Simulation summary

Compound  Case  Method  Remark  Result
V_C near the SiO₂/4H-SiC(112̄0) interface  0.7 Å into the 4H-SiC from interface 1, at a site bonded to 4 Si, Fermi level at the VBM of 4H-SiC, against graphite  HSE  one site in one model; includes a wider rearrangement of the stack; not checked against measurements  formation energy (charge +1) 1.04 eV; formation energy (charge -1) 5.32 eV; formation energy (charge -2) 8.28 eV
2H-AlN  Mg replacing Al next to an interstitial H atom (Mg(Al)–Hᵢ), total magnetic moment 1 μB for q = -1 and 0 μB for q = -2  r²SCAN  one charge is never the lowest (negative U); the pair isn't bound at some charges; such values missed their lab check  relaxation energy (charge -1, from the geometry of charge -2) 1.10 eV; Huang Rhys factor (charge -1, from the geometry of charge -2) 17; effective phonon energy (charge -1, along the -1/-2 configuration coordinate) 60 meV; relaxation energy (charge -2, from the geometry of charge -1) 1.45 eV; Huang Rhys factor (charge -2, from the geometry of charge -1) 19; effective phonon energy (charge -2, along the -1/-2 configuration coordinate) 74 meV